amorphous SiO2 with 4.1 Si-CH3 per nm², N atom (in a molecule with no bond to the surface; bonded to 2 N) of intact adsorbed benzotriazole, coverage 0.69 per nm²
functional: r2SCAN+rVV10
remark: one small patch, and a learned potential made the glass
N-N bond length (min): 1.29 Å
longest N–N bond: 1.35 Å
height relative to the topmost heavy atom of the surface before adsorption: -1.7 Å

Σ21 (541)[-111] symmetric tilt grain boundary in bcc Mo
functional: r2SCAN
remark: this method missed its lab check
grain boundary energy per unit area: 1.944 J m-2
area-normalized excess volume: 0.18 Å

Ni-doped m-Hf<sub>0.5</sub>Zr<sub>0.5</sub>O<sub>2</sub> (P21/c), 9.38 cat% Ni, with 4.69% compensating O vacancies, fully relaxed, single Zr<sub>15</sub>Hf<sub>14</sub>Ni<sub>3</sub>O<sub>61</sub> SQS
functional: r2SCAN+rVV10
average AIM (Bader) charge of Ni: 1.30 e
average AIM (Bader) charge of Hf: 2.71 e
average AIM (Bader) charge of Zr: 2.67 e
average AIM (Bader) charge of O: -1.34 e

reaction Ni(iPr-dad)2(g) + 2 SiH3Cl(g) → NiSi(s) + 10/3 CH3CHCH2(g) + SiCl2(g) + 2 CH3CN(g) + 2 HCN(g) + 5 H2(g), iPr-dad: 1,4-diisopropyl-1,4-diazabutadiene
functional: rev-vdW-DF2
remark: this method missed its lab check, putting depositions too far uphill
E<sub>elec</sub>(products) − E<sub>elec</sub>(reactants): 7.02 eV
Gibbs reaction energy at 200 °C, all gases at 1 bar each: -1.90 eV
Gibbs reaction energy at 300 °C, all gases at 1 bar each: -3.52 eV
Gibbs reaction energy at 400 °C, all gases at 1 bar each: -5.14 eV

hexagonal B<sub>3</sub>ClLa<sub>2</sub> (space group P-6m2, no. 187), r2SCAN lattice parameters and atomic positions
functional: r2SCAN + spin-orbit coupling + Boltzmann transport with a constant mean free path
remark: not checked against measurements
transverse orbital magnetoresistance Δρ/ρ at Bλ = 100 T nm (averaged over three axes): 3.0 %
transverse orbital magnetoresistance Δρ/ρ at Bλ = 1000 T nm (averaged over three axes): 83 %
orbital Δρ<sub>∥</sub>/ρ<sub>0</sub> averaged over three axes at Bℓ = 100 T·nm: 1.4 %
orbital Δρ<sub>∥</sub>/ρ<sub>0</sub> averaged over three axes at Bℓ = 1000 T·nm: 26 %

amorphous SiOCN with 11% H (modelled as Si40O40N18C10H14), reaction Si-N + HCl → Si-Cl + H-N of one molecule with one Si-N bond, at one 1.81 Å bond picked as typical, with the attacked Si bonded to 2 O and 2 N, and the leaving N to 3 Si at angles of 106° and 127° to the bond, at the transition state
functional: r2SCAN+rVV10
remark: the glass is a bond-switching model
Bader atomic charge Q of the attacked silicon centre: 3.03 e
Bader charge of the leaving nitrogen: -2.06 e
partial charge (Bader) on the molecule's Cl: -0.66 e
AIM charge on the hydrogen atom being transferred: 0.49 e

low-density amorphous InGaZnO<sub>4</sub> (5.24 g/cm³), O atom (bonded to 4 Zn; 3.15 Å from the defect) at interstitial H (charge -1; as H on metal; nearest metals In at 1.8 Å, Zn at 2.7 Å, Zn at 2.7 Å, Ga at 2.9 Å and Ga at 3.3 Å)
functional: HSE06 on r2SCAN geometries
remark: such values missed their lab check; a learned potential made the glass; usually not the lowest form at this charge
¹⁷O quadrupolar coupling constant C_Q: 1.24 MHz

anatase TiO<sub>2</sub> with 1 Ti replaced by Ce in a supercell of 16 formula units, C2 space group, no applied stress
functional: r2SCAN+rVV10
remark: not checked against measurements
mean bond distance around Ti: 1.948 Å
shortest bond distance involving titanium: 1.846 Å
CN_eff(Ti): 5.9
max. Ti displacement from ideal site: 0.18 Å
mean bond distance around Ce: 2.164 Å
shortest bond distance involving cerium: 2.135 Å

bare (0001)-oriented ruthenium surface, C atom (bonded to H and 2 C, and to Ru of the surface; one of 4 alike) of intact adsorbed benzotriazole, coverage = 0.99/nm2
functional: RPBE ΔSCF on r2SCAN+rVV10 geometries
remark: not checked against measurements
core-level C 1s binding-energy shift (relative to C bonded to H and 2 C in gaseous benzotriazole, 1.38 and 1.39 Å from its heavy neighbours, after adding the adsorbate-free surface's work function): -1.48 eV

In-Ga-Zn oxide (amorphous, 5:1:3 metal atomic ratio), Zn atom (bonded to 4 O; 3.24 Å from the defect) at an O vacancy holding two H (charge 0; as two H on metals; the missing O was bonded to 2 In and 1 Zn; nearest metals In at 2.1 Å, In at 2.1 Å, Zn at 2.2 Å, In at 3.2 Å and Zn at 3.2 Å)
functional: r2SCAN
remark: not checked against measurements; a learned potential made the glass; with the core hole its sign may differ
ΔE<sub>B</sub>(Zn 1s, initial state) with respect to the pristine-film Zn average: 0.08 eV
initial-state Zn 1s core-level binding energy shift relative to the same atom in the defect-free structure: -0.11 eV

fluorinated β-Ga2O3(010), with 11.6 F per nm², ligand transfer F* + BBr3 → Br* + BFBr2, which hands Br to a top Ga atom (originally bonded to 3 F and 2 O), 1.37 nm² cell
functional: rev-vdW-DF2//r2SCAN+rVV10
remark: not checked against measurements; the surface is metastable, as it has a lower form
E<sub>ads</sub> before reaction (negative = bound): -1.51 eV
reaction energy from the separated reactants to the separated products, in the surface's lowest form found: -1.23 eV

a-Si<sub>3</sub>N<sub>4</sub> surface bearing 4.3 NH<sub>2</sub> groups and 4.3 NH groups per nm², reaction N-H* + MoCl5 → N-MoCl4* + HCl at a full inhibitor layer of 2,2,6,6-tetramethyl-3,5-heptanedione (enol) (bound by Hthd + NH2* → C11H19O2* + NH3; 1.7 per nm²), less one molecule per cell,, 1.16 nm² surface unit cell
functional: optB88-vdW//r2SCAN+rVV10
remark: not checked against measurements; an unconfirmed saddle; its edge-sharing tetrahedra may be unusually reactive; one patch of a glass that a learned potential made; the reference layer relaxed to a lower form; the slab has a lower form
apparent barrier (transition state vs. separated reactants): -1.13 eV
increase in TS energy caused by the inhibitor, relative to the uninhibited surface, each at its best site: -0.11 eV

Mg/W<sub>2</sub>N(001) (single adatom, clean surface, tetragonal β-Mo<sub>2</sub>N structure type)
functional: r2SCAN+rVV10
remark: this method missed its lab check on metal adatoms; the program warned about an electronic state; the slab's magnetism may be an artefact; the surface is metastable, as it has a lower form
atomic adsorption energy with respect to the isolated atom (negative means binding): -2.210 eV

monoclinic hafnium(IV) oxide, Ru<sub>i</sub> defect, net magnetization 1 μB (q = +1), 0 μB (q = 0)
functional: r2SCAN
remark: the host also self-traps holes; such barriers missed their lab check, and real ones can be far lower
Marcus hole-capture barrier, q = 0: 1.34 eV

amorphous Al<sub>2</sub>O<sub>3</sub> with 7.2×10¹⁴ OH/cm², reaction O-H* + HfCl4 → O-HfCl3* + HCl at a full inhibitor layer of acetylacetone (enol) (bound by Hacac + OH* → C5H7O2* + H2O; 3.6 per nm²), at a gas pressure of 10 Pa, in a 1.11 nm² simulation cell
functional: transition-state theory on optB88-vdW//r2SCAN+rVV10
remark: not checked against measurements; one patch of a glass that a learned potential made; the slab has a lower form; with estimated vibrations
log10 of the net rate per site in s⁻¹ at 150 °C, ignoring competing reactions: -14.5
log10 of the net rate per site in s⁻¹ at 250 °C, ignoring competing reactions: -9.3
log10 of the net rate per site in s⁻¹ at 350 °C, ignoring competing reactions: -5.9

aluminium nitride (space group P6<sub>3</sub>mc, no. 186), periodically ordered alloy containing 1 B_Al per 6 Al lattice sites, B4 parent lattice, cell formula Al<sub>5</sub>BN<sub>6</sub>, cell symmetry P31m, total charge 0, shear plane (10-10), shear direction [-12-10], all other stresses zero
functional: r2SCAN
ε<sub>⊥</sub> (normal to the slip plane) at shear strain γ = 19.2%: 2.7 %
ε<sub>⊥</sub> (normal to the slip plane) at shear strain γ = 20.1%: 2.9 %

In-Ga-Zn oxide (amorphous, 1:1:4 metal atomic ratio), In atom (neighbours O at 2.12, 2.13, 2.14, 2.22 and 2.37 Å; nearest metal Zn at 3.27 Å), quenched structure 3, no defects
functional: HSE06 ΔSCF on r2SCAN geometries
remark: not checked against measurements; a learned potential made the glass
core-electron binding energy shift ΔCEBE of In 3d from the In mean in the defect-free film: 0.30 eV

monoclinic (P21/c) HfO2 with In on 6.25% of the cation sites and compensating vacancies on 1.56% of the O sites, clamped to the polar phase's (001) plane at +2% biaxial strain, in its own lowest orientation, one quasi-random Hf30In2O63 cell
functional: r2SCAN+rVV10
mean Born effective charge on In atoms: 3.51 e
mean Born effective charge on Hf atoms: 5.11 e
mean Born effective charge on O atoms: -2.54 e

polar orthorhombic (Pca21) ZrO2 with Ce on 6.25% of the cation sites, with the dopants filling adjacent cation planes in turn, normal to the polar phase's b axis, stress-free, Zr30Ce2O64 cell, single domain, axis 1 the long one and 3 along the polarization as counted from fluorite
functional: PBEsol
remark: not checked against measurements
C<sub>44</sub>: 79 GPa
C<sub>55</sub>: 80 GPa
C<sub>66</sub>: 114 GPa

hydroxylated (-111) surface of monoclinic ZrO<sub>2</sub>, with 4.5 bridging OH groups per nm², reaction [C5H7O2]* + MoCl5 → Cl* + [C5H7O2]MoCl4* at a full inhibitor layer of acetylacetone (enol) (bound by Hacac + OH* → C5H7O2* + H2O; 3.0 per nm²), less one molecule per cell,, at a gas pressure of 10 Pa, in a 1.33 nm² simulation cell
functional: transition-state theory on optB88-vdW//r2SCAN+rVV10
remark: not checked against measurements; no saddle was found; other bonds change too; the product can fall back, so it assumes a further step that takes 1 s; the products lie above the transition state; the reference layer relaxed to a lower form; with estimated vibrations
log10 of the net rate per site in s⁻¹ at 250 °C, ignoring competing reactions: -12.9
log10 of the net rate per site in s⁻¹ at 400 °C, ignoring competing reactions: -13.1
log10 of the net rate per site in s⁻¹ at 550 °C, ignoring competing reactions: -13.3

reaction of Pt(CH<sub>3</sub>)<sub>2</sub>(CO)<sub>2</sub> with SiH<sub>4</sub> to form Pt(SiH<sub>3</sub>)(CH<sub>3</sub>)(CO)<sub>2</sub> and CH<sub>4</sub> in the gas phase
functional: PW6B95-D3(BJ)//ωB97X-D3(BJ)
remark: not checked against measurements
298 K enthalpy of the transition structure for elementary step 1 of 2 on the singlet PES relative to infinitely separated reactants: 95.8 kJ/mol

an isolated pair of neutral Cr and Zn atoms, lowest electronic state found, classical scattering by the repulsive part of the potential, by centre-of-mass energy
functional: scalar-relativistic r2SCAN
remark: not checked against measurements
transport cross section at 100 eV: 3.49 Å²
transport cross section at 300 eV: 2.07 Å²
transport cross section at 1000 eV: 1.07 Å²
transport cross section at 3000 eV: 0.562 Å²

the gas-phase reaction Hf(N(CH3)2)3Cp + cyclo[OSiH2OSiH2] → Hf(OSiH2OSiH2N(CH3)2)(N(CH3)2)2Cp, second reactant: a molecular model of a siloxane ring of two Si; surface modeled: silica
functional: transition-state theory with Eckart tunneling on r2SCAN-D4//ωB97X-D3(BJ)
remark: not checked against measurements; in ωB97M-V at 300 °C it's limited by collisions, so only an upper bound; overstated, as the saddle lies below the reactants
log10 k at 100 °C (high-pressure limit, k in cm³ molecule⁻¹ s⁻¹): -9.6
log10 k at 200 °C (high-pressure limit, k in cm³ molecule⁻¹ s⁻¹): -9.5
log10 k at 300 °C (high-pressure limit, k in cm³ molecule⁻¹ s⁻¹): -9.5
log10 k at 400 °C (high-pressure limit, k in cm³ molecule⁻¹ s⁻¹): -9.5

isolated neutral As–Nb atom pair, lowest-energy state found, with respect to the isolated atoms
functional: scalar-relativistic MP2
remark: not checked against measurements
interatomic potential at 1.5 Å: 16.20 eV
interatomic potential at 1.6 Å: 8.847 eV
interatomic potential at 1.8 Å: 0.413 eV
interatomic potential at 2 Å: -2.934 eV
interatomic potential at 2.2 Å: -3.672 eV